Computed values

[r2SCAN+rVV10] hafnium niobium molybdenum sulfide HfNbMoS₆ (space group R3) (remark: not the ground state): net magnetization = 0.31 μB per atom
[MS-PBEl] NpN (space group Fm-3m): net magnetization = 1.42 μB per atom [lab value: saturation moment per atom 0.7 μB (NaCl type)]
[TM] intermetallic PtFePdNi (space group P2/m): net magnetization = 1.11 μB per atom
[HSE12s] uranium palladium antimonide UPdSb₂ (space group P4/nmm), +2% biaxial strain parallel to (001): net magnetization = 0.00 μB per atom